First-principles data

r²SCAN predicts that Sn3Ni2RhSc3 (#189) has a lattice parameter a of 7.292 Å, a length of lattice vector c of 3.529 Å, a ρ of 7.268 g/cm^3, an average nearest-neighbor distance of 2.721 Å and a minimum interatomic distance of 2.646 Å. r²SCAN predicts that V11Mo (Immm) has a lattice parameter a of 4.218 Å, a lattice constant b of 5.991 Å and a length of lattice vector c of 12.76 Å. r²SCAN gives silicon on the germanium site in BeGeSb2 (#122) (1 in every 10 substituted) a lattice parameter a of 5.863 Å, a length of lattice vector c of 11.78 Å, an average of the 4 shortest interatomic distances from the doping site of 2.599 Å and a lattice volume change on a per-atom basis of -0.319 %. r²SCAN predicts that CuAgScY (#99) has a lattice parameter a of 3.396 Å, a length of lattice vector c of 7.023 Å, a ρ of 6.260 g/cm^3, an average nearest-neighbor distance of 2.889 Å and a minimum interatomic distance of 2.793 Å.